Simulation summary

PBE gives 8H-zinc(II) sulfide (+2% uniaxial deformation along [0001]) an energy difference ΔE with respect to the unstrained lattice of 2.727 meV/atom and a tension-positive uniaxial stress of 2.287 GPa. PET-OMat-S (machine-learned potential) gives BaSrZr2O6 (No. 225) a relative energy vs. Amm2 ordering of 3.365 meV/atom. PBE gives In2GaAlO6 (Cm) (+1.6% uniaxial strain along [010], other dimensions held) an energy difference ΔE with respect to the unstrained lattice of 1.915 meV/atom and a tension-positive uniaxial stress of 3.504 GPa. HSE06@PBE gives a sheet of HfPtSSe3 a computed Eg^dir of 1.750 eV. MS2 gives ordered PdIn0.5Al1.5 (No. 42) an electronic density of states near the Fermi level (within about 0.2 eV) of 0.398 states/eV per atom. HSE06@PBE gives a sheet of CdI2 a computed bandgap of 3.35 eV. SevenNet-l3i5 (machine-learned potential) gives potassium antimony hexafluoride (KSbF6) (No. 132) an atomic volume of 17.7 Å^3/atom. r2SCAN gives Na2TaNbO6 (No. 148) a computed bandgap of 2.77 eV. PBEsol predicts that Sr2ScTaO6 (No. 15) (under biaxial strain of +0.5% in the (001) plane) has an atomic volume of 13.0 Å^3/atom. PET-OMat-S (machine-learned potential) predicts that ordered HgS0.5Se0.5 (No. 156) (under biaxial strain of -1.5% in the (0001) plane) (remark: without LO-TO splitting) has a top zone-centre optical mode of 231 cm⁻¹. rVV10 gives TaPtSe4 (No. 10) an atomic volume of 23.5 Å^3/atom. PBEsol predicts that CsRbAgInF6 (No. 216) has a formation energy of -2.38 eV per atom.